First-principles data

When MgNbOsAl in F-43m, cubic is calculated with N12, the bulk modulus B0 is 176 GPa. When HfZr4Hg in P4/mmm, tetragonal (in the HfZr4Zn lattice) is calculated with r²SCAN, the bulk modulus B0 is 111 GPa.